[GGA-PBEsol] CuI6Na in P-1, triclinic: hole mass (harmonic mean over directions) = 0.918 m_e, shear modulus (Hill average) = 4.58 GPa, Young's modulus (Hill average) = 11.62 GPa, Poisson's ratio (Hill average) = 0.269, longitudinal speed of sound in a polycrystal = 1.792 km/s
[r²SCAN] Ba2La2Cu2Se3S3 in Pm, +1.5% biaxial strain in the (001) plane (remark: doubtful): hole mass (harmonic mean over directions) = 1.711 m_e
[GGA-PBEsol] AgTaO3 in C2/m, at 3 GPa (remark: doubtful): hole mass (harmonic mean over directions) = 1.474 m_e
[r²SCAN] Ga2S2Te in I4_1md, tetragonal, under uniaxial strain of +1% in the [100] direction (remark: doubtful): hole mass (harmonic mean over directions) = 1.732 m_e
[r2SCAN+D3(BJ)-ATM] C4Br4S3 in P-1, +1.5% biaxial strain in the (010) plane, other dimensions held (remark: doubtful): hole mass (harmonic mean over directions) = 2.994 m_e
[GLLB-SC] F6GeZn in P-31c, trigonal (remark: doubtful): hole mass (harmonic mean over directions) = 3.596 m_e
[r²SCAN] Ba2OPSbZn2 in Cm, monoclinic: hole mass (harmonic mean over directions) = 0.279 m_e
[r²SCAN] GaIn2N7Sc4 in I4mm, tetragonal: hole mass (harmonic mean over directions) = 0.761 m_e
[r2SCAN+rVV10] K2CdSiTe4 in Fmm2, +2.25% biaxial strain in the (010) plane, other dimensions held: hole mass (harmonic mean over directions) = 0.636 m_e, energy relative to the unstrained cell = 5.549 meV/atom, mean in-plane stress, positive in tension = 1.162 GPa
[r2SCAN+rVV10] As2Br2MoW in P3m1, trigonal, biaxially strained by +2% in the (0001) plane: hole mass (harmonic mean over directions) = 4.511 m_e, energy relative to the unstrained cell = 9.363 meV/atom, mean in-plane stress, positive in tension = 3.614 GPa
[GLLB-SC] zinc-blende BeSe: hole mass (harmonic mean over directions) = 0.386 m_e
[LDA] C28H12F4N4O2S2 in P-1, triclinic, under 3 GPa pressure (remark: doubtful: the gap is so narrow that the bands may be inverted): hole mass (harmonic mean over directions) = 0.849 m_e
[r²SCAN] ecandrewsite (O3TiZn), under uniaxial strain of -0.5% in the [0001] direction: hole mass (harmonic mean over directions) = 1.444 m_e, energy relative to the unstrained cell = 0.213 meV/atom, uniaxial stress, positive in tension = -1.197 GPa
[TASK] W2Mo2SeTe7 in P3m1, +2% uniaxial strain along [1-100], other dimensions held: hole mass (harmonic mean over directions) = 1.245 m_e
[optB88-vdW] Cd4HgS5 in I-4, tetragonal: hole mass (harmonic mean over directions) = 0.225 m_e
[rVV10] monoclinic benzene (C6H6) in P21/c, at 0.5 GPa (remark: doubtful): hole mass (harmonic mean over directions) = 2.331 m_e
[TASK] BaClLuTe2 in P4/mmm, tetragonal: hole mass (harmonic mean over directions) = 0.404 m_e
[GGA-PBEsol] TeZn, sheared by +2.25% between the [110] and [001] axes: hole mass (harmonic mean over directions) = 0.196 m_e, energy relative to the unstrained cell = 1.420 meV/atom, shear stress = 0.723 GPa; vs expt.: unstrained TeZn (zincblende, F-43m): hole mass = 0.6 m_e
[r²SCAN] Pb3S2Te in C2/m, monoclinic, atomic ordering with C2/m symmetry (remark: doubtful): hole mass (harmonic mean over directions) = 0.146 m_e
[GGA-PBEsol] CsSe3 in P-1, triclinic: hole mass (harmonic mean over directions) = 1.724 m_e
[BLYP+D3] C4H5N3O2 in P1, at 2 GPa: hole mass (harmonic mean over directions) = 1.377 m_e
[OFR2] H4GeNBr3 in R3: hole mass (harmonic mean over directions) = 0.460 m_e, median energy of the optical transitions = 6.065 eV
[HSE06+D3(BJ)] C7H4I2Se in P21/m (remark: doubtful): hole mass (harmonic mean over directions) = 1.346 m_e
[TASK] CdSiP2 in I-42d, -0.75% biaxial strain in the (001) plane: hole mass (harmonic mean over directions) = 0.329 m_e; vs expt.: unstrained CdSiP2 (chalcopyrite, I-42d): hole mass = 0.7 m_e